Relaxed structures from a DFT study of these cases:
- an O vacancy with added H near the interface of Si4O5N2 on Si(001)
- an O vacancy near the interface of Si4O5N2 on Si(001)

They can include metastable forms and reference structures, such as a clean host or a free molecule. Learned potentials proposed many of the starting structures, and made any amorphous part.

A periodic cell (H7N22O53Si154, charge +2, net moment 1 μB), relaxed in r2SCAN:
236
Lattice="11.5491 0 0 0 11.5491 0 -0.5436 -0.5228 28.8671" pbc="T T T"
O 10.92 7.3 0.155
O 3.311 11.336 0.344
O 0.405 11.36 0.313
Si 9.304 3.846 0.535
Si 10.307 11.433 0.491
O 5.155 6.032 0.593
Si 4.583 7.547 0.647
Si 4.956 11.274 0.621
Si 2.184 3.565 0.651
Si 5.183 3.287 0.818
Si 9.478 7.457 0.998
Si 2.281 7.592 1.009
Si 1.851 11.361 1.128
Si 9.565 1.803 1.809
O 5.573 8.089 1.825
Si 5.48 5.243 2.034
Si 1.8 5.534 2.033
Si 9.556 9.588 1.959
Si 5.495 1.473 2.148
Si 1.838 1.841 2.25
Si 9.402 5.517 2.211
Si 5.547 9.671 2.295
Si 1.822 9.419 2.386
Si 7.595 1.73 3.267
Si 11.353 1.869 3.415
Si 7.41 5.601 3.403
Si 11.411 5.563 3.428
Si 7.627 9.661 3.396
Si 3.659 5.559 3.506
Si 11.339 9.47 3.512
Si 3.703 1.73 3.635
Si 3.691 9.569 3.74
Si 7.506 3.659 4.74
Si 7.511 7.609 4.699
Si 7.594 -0.059 4.825
Si 11.367 7.506 4.814
Si 11.37 11.455 4.792
Si 3.707 3.693 4.928
Si 11.385 3.713 4.869
Si 3.709 7.512 4.879
Si 3.652 11.447 5.06
Si 9.416 7.541 6.134
Si 9.484 -0.097 6.2
Si 1.754 3.691 6.244
Si 5.655 3.68 6.222
Si 9.423 3.709 6.168
Si 1.744 7.542 6.189
Si 5.654 7.561 6.182
Si 5.669 11.434 6.227
Si 1.674 -0.106 6.259
Si 9.431 5.639 7.541
Si 1.724 9.481 7.542
Si 9.457 9.485 7.51
Si 1.736 1.789 7.621
Si 5.635 1.775 7.6
Si 9.466 1.802 7.575
Si 1.755 5.637 7.586
Si 5.653 5.637 7.559
Si 5.63 9.487 7.553
Si 3.691 1.762 8.929
Si 7.549 1.767 8.946
Si 3.707 5.647 8.929
Si 7.547 5.644 8.949
Si 11.362 5.644 8.931
Si 3.663 9.503 8.878
Si 7.55 9.498 8.91
Si 11.366 9.494 8.906
Si 11.373 1.788 8.963
Si -0.163 -0.152 10.314
Si 3.673 -0.16 10.29
Si 7.539 -0.152 10.319
Si -0.164 3.705 10.296
Si 3.696 3.687 10.269
Si 7.535 3.694 10.272
Si -0.163 7.598 10.278
Si 3.669 7.611 10.272
Si 7.546 7.594 10.281
Si 1.779 3.672 11.64
Si 5.618 3.692 11.631
Si 9.446 3.656 11.62
Si 9.475 7.626 11.638
Si 5.603 7.668 11.617
Si 1.772 -0.16 11.691
Si 5.584 -0.154 11.664
Si 9.467 -0.145 11.686
Si 1.749 7.582 11.673
Si 9.489 5.628 12.841
Si 5.559 5.699 12.85
Si 5.593 1.763 13.02
Si 1.764 5.601 12.965
Si 1.758 1.766 13.06
Si 9.448 1.77 13.059
Si 1.796 9.49 13.104
Si 5.639 9.534 13.115
Si 9.46 9.514 13.091
Si 7.534 5.777 14.058
Si -0.208 5.467 14.252
Si 3.71 5.671 14.302
Si -0.179 1.741 14.438
Si 7.5 1.714 14.414
Si 3.697 1.821 14.424
Si -0.162 9.473 14.45
Si 3.729 9.459 14.513
Si 7.575 9.638 14.541
Si 7.344 3.854 15.298
Si -0.121 7.392 15.536
Si 7.543 7.556 15.601
Si 3.631 3.805 15.743
Si 3.787 -0.102 15.787
Si -0.26 3.637 15.832
Si -0.235 -0.152 15.87
Si 3.757 7.476 15.855
Si 7.657 -0.016 16.125
Si 9.072 3.865 16.773
Si 5.638 4.447 16.801
Si 9.498 7.094 16.79
Si 1.784 0.213 16.937
Si 1.712 6.852 16.882
H 1.795 1.711 17.028
Si 1.716 4.368 17.045
Si 5.789 6.801 16.951
Si 5.586 -0.049 17.337
N 9.283 5.44 17.425
Si 9.713 0.106 17.694
O 8.354 2.752 17.841
O 1.434 7.784 18.235
O 5.31 10.109 18.243
O 6.061 3.949 18.344
N 9.787 7.642 18.439
N 5.637 1.338 18.455
O 6.259 6.99 18.519
Si 6.908 2.594 18.626
O 1.971 3.747 18.555
O 9.651 10.246 18.556
Si 9.685 6.009 18.963
H 0.364 9.829 19.085
Si 1.856 0.049 19.25
O 11.114 5.431 19.47
Si 9.375 8.926 19.454
Si 4.415 9.952 19.607
N 3.517 -0.107 19.661
Si 1.855 8.229 19.701
O 3.402 8.673 19.712
Si 4.521 1.331 19.814
Si 10.764 1.284 19.924
N 0.976 1.494 19.858
Si 7.115 7.075 19.895
N 1.036 9.942 19.859
Si 1.883 3.044 20.014
N 7.78 8.691 20.007
O 7.371 2.329 20.141
N 8.463 5.941 20.131
N 3.431 2.511 20.571
O 1.358 7.043 20.714
O 7.544 -0.284 20.815
O 10.082 2.464 20.827
Si 0.402 5.652 20.846
O 10.361 8.993 20.82
O 10.597 -0.014 20.904
O 5.406 9.735 20.856
O 1.277 4.253 20.993
H 6.125 6.869 20.951
Si 7.014 9.761 21.093
Si -0.156 10.185 21.224
Si 7.017 1.193 21.265
N 5.332 1.169 21.365
Si 8.984 5.645 21.74
N 10.719 5.862 22.039
H 2.852 0.544 22.109
Si 3.84 1.625 22.095
Si 9.235 2.663 22.236
O 8.606 4.146 22.201
O 7.979 1.651 22.478
O 8.079 6.696 22.567
O 7.34 9.279 22.613
O 0.684 10.351 22.585
Si 7.226 7.826 23.335
O 5.636 7.455 23.368
O 10.192 2.458 23.512
O 3.927 2.068 23.659
Si 10.942 6.163 23.728
H 1.182 4.674 23.765
O 10.787 7.754 24.054
Si 1.048 10.884 24.14
N 0.851 5.468 24.299
O 3.226 8.108 24.331
O 2.54 -0.07 24.381
H 7.064 4.378 24.352
O 0.047 0.536 24.509
O 9.629 5.537 24.464
Si 4.705 7.532 24.691
Si 3.591 1.054 24.931
Si 10.511 1.671 24.889
N 7.83 7.76 24.934
N 0.875 9.485 25.092
N 7.095 4.962 25.175
Si 8.37 6.092 25.329
Si 10.899 8.76 25.332
O 4.934 0.3 25.422
O 4.592 6.05 25.378
O 9.791 9.927 25.419
Si 2.193 8.506 25.537
O 9.238 0.935 25.571
N 5.375 8.645 25.823
O -0.477 2.768 25.928
Si 1.339 5.553 25.957
Si 7.058 8.85 26.046
N 7.282 10.573 26.029
O 3.025 1.951 26.15
Si 5.72 5.163 26.172
O 1.8 7.082 26.204
Si 8.913 11.038 26.229
O 2.466 4.474 26.389
Si 5.945 -0.058 26.658
O 10.881 7.915 26.704
O 2.944 9.391 26.653
N 5.086 3.688 26.797
Si 3.395 3.298 27.013
N -0.009 5.251 26.996
N 8.86 6.165 26.951
Si 4.443 9.124 27.169
O 6.506 1.32 27.309
Si -0.399 3.602 27.31
O 6.283 6.054 27.421
Si 10.454 6.513 27.418
O 7.449 8.399 27.564
O 9.251 11.041 27.822
Si 6.07 2.769 27.927
N 5.093 10.563 27.879
Si 7.618 6.811 27.954
O 0.699 2.839 28.211
O 9.843 3.537 28.227
O 4.368 7.913 28.222
O 7.398 3.483 28.513
H 1.212 7.311 28.523
N 3.176 2.997 28.733

A periodic cell (H7N22O53Si154, charge +1), relaxed in r2SCAN:
236
Lattice="11.5491 0 0 0 11.5491 0 -0.5436 -0.5228 28.8671" pbc="T T T"
O 10.921 7.302 0.155
O 3.311 11.333 0.322
O 0.408 11.361 0.294
Si 9.307 3.845 0.542
Si 10.314 11.431 0.495
O 5.153 6.035 0.585
Si 4.577 7.547 0.648
Si 4.953 11.265 0.628
Si 2.186 3.569 0.66
Si 5.184 3.291 0.83
Si 9.48 7.459 1.006
Si 2.278 7.596 1.014
Si 1.855 11.361 1.121
Si 9.57 1.8 1.805
O 5.567 8.082 1.828
Si 5.478 5.247 2.03
Si 1.8 5.536 2.026
Si 9.564 9.592 1.958
Si 5.489 1.468 2.139
Si 1.843 1.835 2.236
Si 9.403 5.516 2.211
Si 5.546 9.671 2.283
Si 1.827 9.431 2.377
Si 7.592 1.73 3.261
Si 11.359 1.867 3.412
Si 7.407 5.606 3.401
Si 11.414 5.568 3.43
Si 7.627 9.659 3.387
Si 3.66 5.569 3.505
Si 11.349 9.464 3.514
Si 3.702 1.733 3.635
Si 3.699 9.573 3.736
Si 7.506 3.659 4.733
Si 7.511 7.612 4.696
Si 7.592 -0.059 4.816
Si 11.365 7.508 4.814
Si 11.371 11.456 4.784
Si 3.708 3.697 4.918
Si 11.388 3.711 4.861
Si 3.707 7.521 4.874
Si 3.649 11.453 5.052
Si 9.416 7.54 6.135
Si 9.486 -0.098 6.192
Si 1.756 3.693 6.241
Si 5.653 3.684 6.218
Si 9.424 3.709 6.163
Si 1.745 7.542 6.19
Si 5.652 7.562 6.181
Si 5.667 11.435 6.221
Si 1.676 -0.106 6.257
Si 9.429 5.639 7.541
Si 1.719 9.483 7.54
Si 9.454 9.486 7.509
Si 1.734 1.79 7.616
Si 5.636 1.776 7.595
Si 9.464 1.801 7.569
Si 1.755 5.638 7.585
Si 5.657 5.639 7.558
Si 5.628 9.489 7.551
Si 3.69 1.763 8.926
Si 7.548 1.768 8.943
Si 3.707 5.647 8.928
Si 11.362 5.642 8.931
Si 3.661 9.504 8.875
Si 7.549 9.499 8.909
Si 11.365 9.494 8.906
Si 11.373 1.789 8.96
Si 7.546 5.642 8.951
Si -0.167 -0.151 10.314
Si 3.671 -0.159 10.289
Si 7.538 -0.151 10.319
Si -0.167 3.704 10.298
Si 3.698 3.686 10.269
Si 7.536 3.692 10.274
Si -0.166 7.599 10.279
Si 3.668 7.613 10.271
Si 7.546 7.595 10.283
Si 1.779 3.671 11.639
Si 5.619 3.691 11.633
Si 9.445 3.655 11.623
Si 9.473 7.624 11.64
Si 5.603 7.667 11.617
Si 1.771 -0.159 11.69
Si 5.582 -0.153 11.664
Si 9.465 -0.144 11.688
Si 1.747 7.581 11.672
Si 9.488 5.627 12.845
Si 5.56 5.699 12.852
Si 5.591 1.761 13.022
Si 1.764 5.6 12.966
Si 1.756 1.766 13.061
Si 9.445 1.77 13.063
Si 1.793 9.49 13.104
Si 5.637 9.534 13.116
Si 9.458 9.513 13.094
Si 7.534 5.775 14.06
Si -0.209 5.467 14.252
Si 3.711 5.67 14.301
Si -0.18 1.742 14.439
Si 7.498 1.713 14.416
Si 3.696 1.821 14.424
Si -0.163 9.473 14.45
Si 3.727 9.458 14.513
Si 7.573 9.636 14.542
Si 7.343 3.853 15.301
Si -0.121 7.392 15.538
Si 7.542 7.555 15.605
Si 3.63 3.805 15.745
Si 3.787 -0.103 15.787
Si -0.261 3.637 15.835
Si -0.235 -0.152 15.872
Si 3.757 7.475 15.857
Si 7.655 -0.018 16.127
Si 9.072 3.864 16.773
Si 5.636 4.445 16.802
Si 9.498 7.093 16.789
Si 1.784 0.213 16.937
Si 1.712 6.85 16.88
H 1.798 1.71 17.036
Si 1.714 4.367 17.044
Si 5.788 6.798 16.951
Si 5.586 -0.051 17.336
N 9.282 5.439 17.428
Si 9.71 0.104 17.691
O 8.355 2.752 17.847
O 1.434 7.782 18.237
O 5.309 10.108 18.246
O 6.058 3.947 18.349
N 9.789 7.641 18.442
N 5.637 1.336 18.458
O 6.257 6.987 18.523
Si 6.907 2.594 18.626
O 1.971 3.748 18.558
O 9.652 10.246 18.56
Si 9.685 6.008 18.963
H 0.363 9.828 19.085
Si 1.855 0.049 19.248
O 11.113 5.43 19.474
Si 9.376 8.925 19.456
Si 4.414 9.952 19.608
N 3.515 -0.108 19.664
Si 1.853 8.229 19.702
O 3.4 8.673 19.717
Si 4.52 1.329 19.815
Si 10.761 1.284 19.92
N 0.976 1.494 19.86
Si 7.116 7.074 19.895
N 1.034 9.941 19.86
Si 1.883 3.043 20.015
N 7.78 8.69 20.008
O 7.369 2.328 20.142
N 8.463 5.94 20.133
N 3.43 2.51 20.573
O 1.357 7.042 20.717
O 7.543 -0.285 20.817
O 10.082 2.463 20.83
Si 0.401 5.651 20.849
O 10.36 8.994 20.823
O 10.596 -0.013 20.905
O 5.405 9.734 20.858
O 1.277 4.252 20.996
H 6.127 6.869 20.953
Si 7.014 9.759 21.094
Si -0.156 10.187 21.225
Si 7.016 1.193 21.266
N 5.332 1.167 21.366
Si 8.984 5.645 21.743
N 10.719 5.861 22.041
H 2.852 0.542 22.11
Si 3.84 1.623 22.097
Si 9.235 2.662 22.238
O 8.606 4.145 22.202
O 7.978 1.65 22.479
O 8.078 6.697 22.566
O 7.339 9.278 22.613
O 0.685 10.354 22.585
Si 7.226 7.826 23.338
O 5.637 7.453 23.368
O 10.191 2.457 23.515
O 3.927 2.069 23.658
Si 10.941 6.164 23.731
H 1.168 4.664 23.771
O 10.788 7.756 24.053
Si 1.049 10.887 24.142
N 0.851 5.467 24.3
O 3.228 8.106 24.327
O 2.54 -0.065 24.381
H 7.068 4.374 24.357
O 0.047 0.538 24.508
O 9.625 5.539 24.461
Si 4.707 7.531 24.695
Si 3.593 1.057 24.936
Si 10.511 1.672 24.895
N 7.832 7.761 24.934
N 0.877 9.485 25.089
N 7.095 4.964 25.176
Si 8.37 6.093 25.334
Si 10.9 8.761 25.333
O 4.937 0.301 25.419
O 4.595 6.047 25.377
O 9.794 9.929 25.417
Si 2.196 8.506 25.535
O 9.239 0.933 25.572
N 5.375 8.644 25.822
O -0.476 2.771 25.929
Si 1.341 5.551 25.96
Si 7.057 8.851 26.048
N 7.282 10.574 26.026
O 3.026 1.956 26.15
Si 5.721 5.16 26.177
O 1.8 7.082 26.198
Si 8.912 11.036 26.235
O 2.469 4.472 26.384
O 2.948 9.392 26.645
Si 5.944 -0.058 26.662
O 10.883 7.914 26.702
N 5.088 3.687 26.799
Si 3.396 3.3 27.024
N -0.008 5.251 26.995
N 8.863 6.168 26.952
Si 4.445 9.125 27.173
O 6.504 1.322 27.306
Si -0.395 3.601 27.318
O 6.288 6.058 27.418
Si 10.457 6.514 27.422
O 7.452 8.399 27.563
O 9.248 11.036 27.823
Si 6.07 2.769 27.939
N 5.096 10.561 27.877
Si 7.622 6.812 27.961
O 0.706 2.84 28.209
O 9.844 3.54 28.226
O 4.365 7.908 28.215
O 7.404 3.482 28.508
H 1.214 7.312 28.524
N 3.178 3.001 28.734

A periodic cell (H7N22O53Si154, charge +1), relaxed in r2SCAN:
236
Lattice="11.5491 0 0 0 11.5491 0 -0.5436 -0.5228 28.8671" pbc="T T T"
O 10.914 7.298 0.165
O 0.397 11.349 0.292
O 3.303 11.321 0.318
Si 10.303 11.421 0.492
Si 2.184 3.552 0.641
Si 9.298 3.841 0.562
O 5.145 6.023 0.584
Si 4.568 7.535 0.647
Si 4.945 11.253 0.624
Si 5.189 3.28 0.824
Si 9.47 7.45 1.009
Si 2.269 7.586 1.011
Si 1.845 11.348 1.116
Si 9.559 1.789 1.808
O 5.557 8.072 1.827
Si 5.467 5.236 2.03
Si 1.787 5.521 2.013
Si 9.55 9.584 1.957
Si 5.482 1.456 2.135
Si 1.832 1.825 2.226
Si 9.38 5.513 2.224
Si 5.534 9.661 2.281
Si 1.815 9.42 2.375
Si 7.581 1.72 3.261
Si 11.351 1.858 3.409
Si 7.388 5.601 3.41
Si 11.402 5.557 3.425
Si 7.614 9.652 3.387
Si 3.644 5.557 3.498
Si 11.336 9.455 3.511
Si 3.691 1.724 3.627
Si 3.687 9.563 3.734
Si 7.493 3.65 4.733
Si 7.496 7.607 4.7
Si 7.579 -0.067 4.817
Si 11.353 7.498 4.809
Si 11.361 11.447 4.782
Si 3.695 3.686 4.912
Si 11.376 3.702 4.858
Si 3.694 7.51 4.869
Si 3.638 11.446 5.046
Si 9.404 7.531 6.133
Si 9.474 -0.107 6.191
Si 1.744 3.683 6.237
Si 5.639 3.674 6.216
Si 9.411 3.701 6.162
Si 1.733 7.533 6.185
Si 5.637 7.554 6.18
Si 5.653 11.427 6.218
Si 1.665 11.434 6.253
Si 9.416 5.63 7.54
Si 1.707 9.474 7.536
Si 5.614 9.481 7.548
Si 9.442 9.477 7.507
Si 1.723 1.78 7.612
Si 5.622 1.767 7.592
Si 9.452 1.792 7.569
Si 1.743 5.629 7.58
Si 5.644 5.629 7.555
Si 3.678 1.754 8.922
Si 7.534 1.76 8.941
Si 3.694 5.638 8.923
Si 11.351 5.633 8.927
Si 3.648 9.496 8.873
Si 7.535 9.49 8.906
Si 11.355 9.485 8.903
Si 11.363 1.78 8.957
Si 7.531 5.633 8.951
Si -0.177 -0.161 10.31
Si 3.659 -0.168 10.286
Si 7.523 -0.16 10.317
Si -0.177 3.696 10.293
Si 3.685 3.678 10.263
Si 7.52 3.682 10.275
Si -0.176 7.589 10.275
Si 3.657 7.603 10.267
Si 7.53 7.588 10.282
Si 9.435 3.647 11.617
Si 1.769 3.663 11.636
Si 5.6 3.684 11.633
Si 9.461 7.614 11.632
Si 5.586 7.66 11.618
Si 1.761 -0.169 11.687
Si 5.567 -0.162 11.664
Si 9.454 -0.154 11.681
Si 1.738 7.571 11.668
Si 9.475 5.619 12.838
Si 5.545 5.692 12.854
Si 5.568 1.754 13.021
Si 1.757 5.591 12.964
Si 1.748 1.757 13.056
Si 9.438 1.761 13.053
Si 1.788 9.479 13.101
Si 5.615 9.528 13.12
Si 9.448 9.503 13.084
Si 7.521 5.767 14.056
Si -0.219 5.46 14.24
Si 3.698 5.673 14.309
Si -0.187 1.726 14.431
Si 7.487 1.717 14.395
Si 3.676 1.813 14.435
Si -0.171 9.449 14.438
Si 3.708 9.455 14.531
Si 7.562 9.618 14.527
Si 7.335 3.847 15.303
Si -0.128 7.376 15.535
Si 7.531 7.543 15.602
Si 3.621 3.804 15.746
Si 3.755 -0.103 15.814
Si -0.273 3.627 15.814
Si -0.218 -0.177 15.856
Si 3.741 7.47 15.877
Si 7.631 -0.02 16.079
Si 9.071 3.854 16.77
Si 5.63 4.44 16.807
Si 9.49 7.08 16.782
Si 1.69 6.872 16.915
Si 1.754 0.185 17
Si 1.691 4.377 17.016
Si 5.783 6.793 16.959
H 1.748 1.675 17.149
Si 5.591 -0.06 17.319
N 9.293 5.424 17.426
Si 9.678 0.039 17.605
O 8.36 2.736 17.846
O 5.374 10.092 18.221
O 1.381 7.792 18.25
N 5.65 1.326 18.442
O 6.062 3.937 18.351
N 9.78 7.633 18.423
O 1.916 3.672 18.514
O 6.278 6.97 18.522
O 9.539 10.252 18.533
Si 6.911 2.583 18.623
Si 9.703 6.005 18.958
Si 1.87 -0.183 19.296
Si 9.396 8.918 19.445
O 11.136 5.438 19.475
N 3.558 -0.146 19.622
O 3.43 8.632 19.571
Si 4.45 9.899 19.564
Si 1.827 8.32 19.698
Si 4.53 1.291 19.788
Si 10.642 1.233 19.86
Si 7.137 7.055 19.897
N 0.991 1.46 20.024
Si 1.951 3.117 20.009
N 7.803 8.662 20.018
O 7.367 2.305 20.141
N 8.486 5.919 20.132
N 1.19 9.934 20.051
N 3.459 2.51 20.552
O 1.369 7.081 20.712
O 7.546 -0.306 20.823
O 10.051 2.416 20.826
Si 0.428 5.708 20.841
O 10.379 8.976 20.795
O 5.419 9.684 20.834
O 10.61 -0.051 20.85
H 6.145 6.835 20.948
H 1.038 1.265 21.037
O 1.337 4.303 20.981
Si 7.025 9.729 21.09
Si -0.102 10.151 21.181
Si 7.013 1.168 21.264
N 5.328 1.134 21.352
Si 9.006 5.635 21.742
N 10.741 5.857 22.043
H 2.818 0.579 22.081
Si 3.858 1.62 22.083
Si 9.224 2.639 22.246
O 8.629 4.133 22.208
O 7.954 1.644 22.487
O 8.089 6.68 22.564
O 7.337 9.261 22.616
O 0.552 10.416 22.648
Si 7.23 7.806 23.336
O 5.641 7.431 23.367
O 10.2 2.406 23.502
O 3.939 2.049 23.644
Si 10.952 6.158 23.736
H 1.206 4.68 23.772
O 10.793 7.745 24.068
Si 1.016 10.894 24.169
N 0.859 5.462 24.311
O 3.228 8.092 24.328
O 2.528 -0.068 24.354
H 7.076 4.363 24.354
O 9.635 5.526 24.46
O 0.073 0.567 24.626
Si 4.707 7.514 24.691
Si 3.585 1.039 24.926
Si 10.49 1.674 24.922
N 7.836 7.745 24.932
N 0.877 9.481 25.106
N 7.104 4.95 25.175
Si 8.379 6.08 25.333
Si 10.9 8.757 25.341
O 4.923 0.28 25.416
O 4.598 6.029 25.371
O 9.792 9.925 25.418
Si 2.199 8.503 25.535
O 9.209 0.927 25.57
N 5.376 8.624 25.821
O 10.989 2.812 25.941
Si 1.348 5.552 25.971
Si 7.057 8.834 26.044
N 7.274 10.556 26.021
O 3.023 1.954 26.13
Si 5.726 5.146 26.172
O 1.806 7.082 26.208
Si 8.901 11.025 26.233
O 2.475 4.471 26.389
O 2.956 9.392 26.64
Si 5.936 -0.076 26.657
O 10.878 7.918 26.716
N 5.092 3.672 26.792
Si 3.398 3.289 27.017
N 0.001 5.26 27.008
N 8.868 6.156 26.953
Si 4.447 9.109 27.171
O 6.495 1.304 27.298
Si -0.402 3.617 27.334
O 6.29 6.041 27.416
Si 10.458 6.516 27.431
O 7.453 8.385 27.56
O 9.235 11.03 27.822
Si 6.075 2.755 27.931
N 5.096 10.545 27.877
Si 7.622 6.798 27.958
O 0.72 2.826 28.175
O 4.36 7.892 28.212
O 9.88 3.58 28.301
O 7.424 3.456 28.481
H 1.207 7.31 28.523
N 3.183 2.983 28.726

A periodic cell (H7N22O53Si154, charge +1), relaxed in r2SCAN:
236
Lattice="11.5491 0 0 0 11.5491 0 -0.5436 -0.5228 28.8671" pbc="T T T"
O 10.905 7.301 0.164
O 3.299 11.328 0.32
O 0.391 11.354 0.295
Si 10.297 11.425 0.494
Si 2.182 3.558 0.641
Si 9.292 3.848 0.569
O 5.146 6.03 0.588
Si 4.566 7.541 0.649
Si 4.941 11.259 0.623
Si 5.188 3.288 0.825
Si 9.461 7.453 1.007
Si 2.266 7.591 1.011
Si 1.841 11.354 1.117
Si 9.554 1.794 1.81
O 5.55 8.078 1.833
Si 5.465 5.242 2.033
Si 1.783 5.527 2.014
Si 9.546 9.587 1.958
Si 5.479 1.462 2.134
Si 1.829 1.831 2.227
Si 9.372 5.52 2.229
Si 5.529 9.668 2.283
Si 1.812 9.426 2.375
Si 7.576 1.726 3.264
Si 11.347 1.863 3.41
Si 7.382 5.609 3.417
Si 11.398 5.563 3.427
Si 7.61 9.658 3.389
Si 3.64 5.563 3.5
Si 11.333 9.46 3.512
Si 3.688 1.73 3.627
Si 3.682 9.57 3.736
Si 7.489 3.655 4.737
Si 7.492 7.614 4.703
Si 7.576 -0.061 4.819
Si 11.35 7.503 4.812
Si 11.358 11.452 4.783
Si 3.692 3.692 4.914
Si 11.373 3.707 4.86
Si 3.691 7.516 4.87
Si 3.634 11.453 5.048
Si 9.401 7.537 6.136
Si 9.472 -0.102 6.192
Si 1.741 3.688 6.239
Si 5.635 3.68 6.22
Si 9.409 3.705 6.164
Si 1.73 7.538 6.188
Si 5.633 7.562 6.183
Si 5.65 11.432 6.221
Si 1.662 -0.11 6.255
Si 9.414 5.635 7.541
Si 1.705 9.479 7.538
Si 9.44 9.483 7.51
Si 1.721 1.785 7.615
Si 5.619 1.772 7.596
Si 9.45 1.797 7.571
Si 1.742 5.634 7.583
Si 5.641 5.638 7.557
Si 5.611 9.487 7.552
Si 3.675 1.758 8.929
Si 7.531 1.765 8.944
Si 3.693 5.646 8.929
Si 11.349 5.639 8.928
Si 3.645 9.501 8.877
Si 7.533 9.495 8.909
Si 11.353 9.49 8.905
Si 11.36 1.784 8.959
Si 7.529 5.639 8.951
Si -0.178 -0.156 10.313
Si 3.656 -0.166 10.292
Si 7.521 -0.155 10.321
Si -0.178 3.702 10.294
Si 3.687 3.684 10.267
Si 7.517 3.689 10.275
Si -0.178 7.595 10.277
Si 3.652 7.612 10.275
Si 7.529 7.592 10.283
Si 1.77 3.674 11.634
Si 5.602 3.685 11.64
Si 9.431 3.654 11.614
Si 9.46 7.62 11.634
Si 5.587 7.661 11.62
Si 1.758 -0.166 11.693
Si 5.566 -0.161 11.67
Si 9.453 -0.149 11.684
Si 1.73 7.581 11.678
Si 9.474 5.624 12.838
Si 5.537 5.695 12.859
Si 1.76 1.769 13.049
Si 5.569 1.752 13.03
Si 1.754 5.598 12.969
Si 9.438 1.769 13.051
Si 1.778 9.488 13.118
Si 5.617 9.525 13.123
Si 9.446 9.508 13.088
Si 7.519 5.767 14.052
Si -0.224 5.465 14.244
Si 3.691 5.67 14.319
Si 7.493 1.709 14.403
Si -0.176 1.762 14.41
Si 3.677 1.813 14.442
Si -0.189 9.475 14.462
Si 3.712 9.451 14.529
Si 7.566 9.617 14.537
Si 7.323 3.845 15.292
Si -0.135 7.381 15.541
Si 7.523 7.538 15.605
Si 3.752 -0.113 15.803
Si -0.264 3.636 15.827
Si 3.609 3.802 15.759
Si -0.212 -0.108 15.851
Si 3.727 7.472 15.881
Si 7.638 -0.03 16.106
Si 9.062 3.833 16.75
Si 5.624 4.437 16.803
Si 9.477 7.041 16.778
Si 1.678 6.874 16.931
Si 1.771 0.161 17.017
Si 5.768 6.791 16.954
H 1.81 1.656 17.116
Si 1.695 4.369 17.068
Si 5.578 -0.06 17.322
N 9.27 5.399 17.426
Si 9.712 0.242 17.636
O 8.351 2.709 17.82
H 10.469 9.599 17.792
O 1.348 7.84 18.235
O 5.355 10.086 18.212
O 6.075 3.939 18.341
N 5.638 1.325 18.44
N 9.804 7.59 18.436
O 9.868 10.093 18.381
O 6.276 6.976 18.515
Si 6.901 2.572 18.615
O 1.932 3.692 18.554
Si 9.696 5.953 18.96
Si 1.826 -0.115 19.34
O 11.116 5.381 19.473
Si 9.436 8.815 19.524
N 3.54 -0.146 19.613
O 3.417 8.621 19.573
Si 4.42 9.904 19.552
Si 1.812 8.321 19.702
Si 4.507 1.289 19.792
N 0.965 1.427 19.886
Si 7.134 7.067 19.883
Si 10.778 1.23 19.952
Si 1.863 2.992 20.017
N 7.816 8.696 19.978
O 7.373 2.317 20.129
N 8.477 5.932 20.134
N 1.177 9.935 20.064
N 3.416 2.465 20.56
O 1.358 7.039 20.673
O 7.542 -0.297 20.788
O 10.537 -0.117 20.815
O 10.073 2.404 20.833
Si 0.429 5.651 20.835
O 10.399 8.939 20.844
O 5.417 9.676 20.806
H 6.152 6.899 20.95
O 1.279 4.227 20.989
Si 7.014 9.748 21.07
Si 7.009 1.179 21.248
Si -0.089 10.157 21.206
N 5.33 1.139 21.344
Si 9.003 5.63 21.748
N 10.736 5.857 22.035
H 2.87 0.478 22.096
Si 3.836 1.58 22.079
Si 9.23 2.631 22.242
O 8.628 4.124 22.19
O 7.961 1.633 22.471
O 8.077 6.678 22.558
O 7.343 9.256 22.583
O 0.524 10.431 22.676
Si 7.224 7.812 23.327
O 5.633 7.449 23.361
O 10.187 2.41 23.514
O 3.919 2.042 23.636
Si 10.951 6.16 23.729
H 1.194 4.673 23.772
O 10.792 7.747 24.067
Si 1.006 10.909 24.19
H 7.069 4.367 24.349
N 0.853 5.461 24.309
O 3.221 8.102 24.328
O 2.518 -0.068 24.381
O 9.626 5.532 24.447
O 0.065 0.576 24.659
Si 4.699 7.523 24.688
Si 3.578 1.047 24.925
Si 10.477 1.682 24.934
N 7.83 7.753 24.923
N 0.869 9.487 25.116
N 7.098 4.957 25.169
Si 8.374 6.085 25.326
Si 10.894 8.761 25.341
O 4.919 0.288 25.417
O 4.594 6.036 25.364
O 9.783 9.928 25.416
Si 2.191 8.51 25.538
O 9.195 0.933 25.579
N 5.371 8.629 25.821
O 10.967 2.825 25.952
Si 1.342 5.556 25.968
Si 7.052 8.84 26.04
N 7.267 10.561 26.02
O 3.022 1.962 26.134
Si 5.721 5.152 26.167
O 1.798 7.087 26.205
Si 8.894 11.028 26.234
O 2.472 4.479 26.391
O 2.951 9.392 26.647
Si 5.93 -0.07 26.656
O 10.869 7.924 26.717
N 5.089 3.68 26.792
N 8.863 6.16 26.946
Si 3.396 3.297 27.017
N -0.002 5.267 27.01
Si 4.444 9.113 27.172
O 6.49 1.309 27.302
Si -0.407 3.627 27.342
O 6.284 6.048 27.411
Si 10.452 6.521 27.429
O 7.451 8.389 27.554
O 9.229 11.029 27.824
Si 6.074 2.762 27.929
N 5.092 10.55 27.878
Si 7.618 6.802 27.952
O 0.72 2.833 28.174
O 4.362 7.897 28.216
O 9.886 3.6 28.324
O 7.426 3.461 28.476
H 1.203 7.316 28.523
N 3.182 2.992 28.728
